Simulation summary

HSE gives nitrogen incorporated in place of oxygen in the amorphous InGaZnO4 network (substitution at O sites coordinated to 2 Ga and 1 Zn, mean of 4 sites) (remark: a learned potential made the glass; not checked against measurements, and a related check on crystals missed; a single hole may be bound too weakly) a transition level below conduction band (0/-1) of 0.66 eV and a transition level above valence band (0/-1) of 1.88 eV.